Calculated properties

r²SCAN run on Pd5ZnS in P4/mmm finished: mean interband ε2 from 800 to 2500 nm = 46
r²SCAN run on Ba2PtSn6 in P-3m1 finished: reflectance (450 nm) = 55 %, reflectance (550 nm) = 55 %, reflectance (633 nm) = 57 %, reflectance (650 nm) = 57 %
r2SCAN+rVV10 run on Y3Se2 in P-3m1 finished: wavelength (dip in reflectance) = 410 nm, reflectance (dip in reflectance) = 16 %
r²SCAN run on CaGeSiO5 in C2/c finished: field gradient Vzz (Ca) = 5.69 ×10²¹ V/m², field gradient's asymmetry (Ca) = 0.51, quadrupole coupling size (Ca) = 5.62 MHz, highest NQR line (Ca) = 1.17 MHz, field gradient Vzz (Ge) = -12.4 ×10²¹ V/m², field gradient's asymmetry (Ge) = 0.17
r²SCAN run on TiCoNiSn in F-43m finished: reflectance (450 nm) = 47 %, reflectance (550 nm) = 45 %, reflectance (633 nm) = 40 %, reflectance (650 nm) = 40 %
r²SCAN run on NaTl in P6_3/mmc finished: plasma frequency = 2.15 eV, rms Fermi velocity = 5.22 ×10⁵ m/s, resistivity times mean free path = 59.5 ×10⁻¹⁶ Ω m², lowest plasma frequency = 0.88 eV, highest plasma frequency = 2.56 eV, resistivity times mean free path along best axis = 42.2 ×10⁻¹⁶ Ω m²
r²SCAN run on CuSbAsO6 in C2/c, 121Sb Mössbauer spectrum finished: isomer shift against InSb (Sb) = 7.83 mm/s, quadrupole coupling (Sb) = -4.19 mm/s, field gradient Vzz (Sb) = 9.55 ×10²¹ V/m², field gradient's asymmetry (Sb) = 0.91
r2SCAN+rVV10 run on Mg3InSe4 in P-43m finished: wavelength (dip in reflectance) = 660 nm, reflectance (dip in reflectance) = 11 %
r²SCAN run on La5Pd5Cu2 in C2/m finished: electrons per atom (filled shells, La 5d) = 2.1, band centre from the Fermi level (filled shells, La 5d) = -2.27 eV, electrons per atom (filled shells, La 4f) = 0.2, band centre from the Fermi level (filled shells, La 4f) = -2.26 eV, electrons per atom (filled shells, Pd 4d) = 9.3, band centre from the Fermi level (filled shells, Pd 4d) = -3.30 eV
r²SCAN run on Mo2O3(PO4)2 in Pnma finished: electron density of states mass = 5.1 m_e, effective density of conduction states at 300 K = 2.9e+20 per cm³, distance to the next conduction band = 0.00 eV, hole mass = 11 m_e, hole density of states mass = 13 m_e, effective density of valence states at 300 K = 1.1e+21 per cm³
r2SCAN+U+rVV10 run on NiSO4 in P21/m finished: electron mass (at 5° from a) = 5.9 m_e, electron mass (along b) = 22 m_e
r2SCAN+rVV10 run on ordered Cs0.6Na0.4Cl in Immm finished: volume = 30.8 Å³ per atom
HSE06 run on Rb2K2F5 in Cmce finished: sizes of the largest moments within atomic spheres (F) = 0.25 μB
r2SCAN+rVV10 run on Al4SnSe7 in Pmn2_1 finished: volume = 26.6 Å³ per atom
r²SCAN run on CaLaRh2Ga4 in Amm2 finished: interband ε2 (0.5 eV) = 66, interband ε2 (0.75 eV) = 46, interband ε2 (1 eV) = 29, interband ε2 (1.25 eV) = 30, interband ε2 (1.5 eV) = 21, interband ε2 (2 eV) = 14
r²SCAN run on Ca2In7Sn2 in C2/m finished: mean Bader charge (Ca) = 1.34 e, mean Bader charge (In) = -0.16 e, mean Bader charge (Sn) = -0.77 e
r2SCAN+rVV10 run on C8H20I4N2Pb in P2_1/c finished: calculated least direct gap with spin-orbit coupling = 1.52 eV
r²SCAN run on PbGaPuO5 in C2/c finished: magnetisation = 0.29 T
r2SCAN+rVV10 run on C15H21N2P in P-1 finished: volume = 9.2 Å³ per atom
r²SCAN run on NiZr2S4 in Fd-3m finished: energy of formation = -1.50 eV per atom
r²SCAN run on K3HgF6 in P21/c finished: energy above hull = 2 meV/atom, cohesive energy = 3.16 eV/atom, density = 3.92 g/cm³, formation energy with spin-orbit coupling = -2.341 eV/atom
r²SCAN run on La2TiRh4P3 in P-4m2 finished: shear modulus = 58.8 GPa, Young's modulus = 157 GPa, Poisson ratio = 0.33, density = 7.99 g/cm³, hydrostatic bulk modulus = 157 GPa, universal anisotropy index = 0.50
r²SCAN run on YTaN2 in P6_3/mmc finished: volume = 12.1 Å³ per atom
r2SCAN+rVV10 run on AgPd3Te6 in R3 finished: absorption of a small sphere in water (400 to 700 nm) = 20 μm²/μm³, absorption of a small sphere in water (700 to 1350 nm) = 4.5 μm²/μm³